Calculated properties

## InGa4PAs4 (R3m)
DFT (PBEsol) results
remark: doubtful: the gap is so narrow that the bands may be crossed or inverted
calculated band gap: 0.05 eV

## MgCd3S3Te (P3m1, No. 156), under an applied pressure of 4 GPa
TPSSh results
calculated band gap: 1.03 eV

## NiFe2 (P-3m1, No. 164)
r2SCAN meta-GGA results
calculated band gap: 0.00 eV

## Sc3Ba7N2 (I4/mmm, No. 139), constrained to the Ba7Bi3N2 lattice
r2SCAN meta-GGA results
calculated band gap: 0.00 eV

## TiGeO4 (I-4)
HSE06 hybrid DFT results
calculated band gap: 6.18 eV

## CaCN2 (P63/mmc)
EV93 results
calculated band gap: 4.06 eV

## MoCrB2 (Amm2, No. 38)
HSE06 hybrid DFT results
calculated band gap: 0.00 eV

## Hg2Pb2SSe3 (P3m1, No. 156)
GLLB-SC results
calculated band gap: 0.93 eV

## Sn2Hf3S3Se7 (P3m1, No. 156)
M06-HF results
calculated band gap: 5.25 eV

## Rb2SnSb2 (Ibam)
DFT (PBEsol) results
calculated band gap: 0.56 eV

## Cd3Hg2ZnTe6 (Cm), -3% biaxial strain in the (001) plane
HSE06 hybrid DFT results
calculated band gap: 0.94 eV

## FeScC2 (Amm2, No. 38), (001) biaxial strain, ε = +0.8%
PBEsol+DMFT results
calculated band gap: 0.00 eV